compound, space group, method, result
LaNiCuGa, R3m, r²SCAN, 11 component of the elastic stiffness tensor in Voigt notation 159 GPa; 12 component of the elastic stiffness tensor in Voigt notation 67.5 GPa; 13 component of the elastic stiffness tensor in Voigt notation 55.6 GPa; 33 component of the elastic stiffness tensor in Voigt notation 116 GPa; 44 component of the elastic stiffness tensor in Voigt notation 22.2 GPa; 14 component of the elastic stiffness tensor in Voigt notation -5.1 GPa
CaScZnGa, F-43m, r²SCAN, 11 component of the elastic stiffness tensor in Voigt notation 92.6 GPa; 12 component of the elastic stiffness tensor in Voigt notation 42.7 GPa; 44 component of the elastic stiffness tensor in Voigt notation 52.5 GPa
Pt5ZnP, P4/mmm, r²SCAN, 11 component of the elastic stiffness tensor in Voigt notation 323 GPa; 12 component of the elastic stiffness tensor in Voigt notation 228 GPa; 13 component of the elastic stiffness tensor in Voigt notation 165 GPa; 33 component of the elastic stiffness tensor in Voigt notation 344 GPa; 44 component of the elastic stiffness tensor in Voigt notation 72.5 GPa; 66 component of the elastic stiffness tensor in Voigt notation 133 GPa
MgAl2TiO6, R3, r²SCAN, 11 component of the elastic stiffness tensor in Voigt notation 409 GPa; 12 component of the elastic stiffness tensor in Voigt notation 170 GPa; 13 component of the elastic stiffness tensor in Voigt notation 111 GPa; 33 component of the elastic stiffness tensor in Voigt notation 368 GPa; 44 component of the elastic stiffness tensor in Voigt notation 109 GPa; 14 component of the elastic stiffness tensor in Voigt notation 21.7 GPa
milotaite (PdSbSe), -, r²SCAN, 11 component of the elastic stiffness tensor in Voigt notation 150 GPa; 12 component of the elastic stiffness tensor in Voigt notation 62.1 GPa; 44 component of the elastic stiffness tensor in Voigt notation 30.4 GPa
Mg2InVO6, R3, r²SCAN, 11 component of the elastic stiffness tensor in Voigt notation 277 GPa; 12 component of the elastic stiffness tensor in Voigt notation 119 GPa; 13 component of the elastic stiffness tensor in Voigt notation 85.1 GPa; 33 component of the elastic stiffness tensor in Voigt notation 261 GPa; 44 component of the elastic stiffness tensor in Voigt notation 58.2 GPa; 14 component of the elastic stiffness tensor in Voigt notation 16.5 GPa
LaMnSi2, Cmcm, r²SCAN, 44 component of the elastic stiffness tensor in Voigt notation 65.8 GPa; 55 component of the elastic stiffness tensor in Voigt notation 66.0 GPa; 66 component of the elastic stiffness tensor in Voigt notation 70.9 GPa
CaMgPtGa, C2/m, r²SCAN, 46 component of the elastic stiffness tensor in Voigt notation 11.1 GPa
Sb4Te2S, R-3m, r2SCAN+rVV10, 11 component of the elastic stiffness tensor in Voigt notation 88.8 GPa; 12 component of the elastic stiffness tensor in Voigt notation 23.8 GPa; 13 component of the elastic stiffness tensor in Voigt notation 22.8 GPa; 33 component of the elastic stiffness tensor in Voigt notation 24.8 GPa; 44 component of the elastic stiffness tensor in Voigt notation 23.2 GPa; 14 component of the elastic stiffness tensor in Voigt notation 13.6 GPa
NiAuZn, P21/m, r²SCAN, 46 component of the elastic stiffness tensor in Voigt notation 0.2 GPa
Ba4Os6O18Cl, I23, r²SCAN, 11 component of the elastic stiffness tensor in Voigt notation 226 GPa; 12 component of the elastic stiffness tensor in Voigt notation 79.6 GPa; 44 component of the elastic stiffness tensor in Voigt notation 50.5 GPa
Ni6Ga8Si, R-3, r²SCAN, 15 component of the elastic stiffness tensor in Voigt notation -5.2 GPa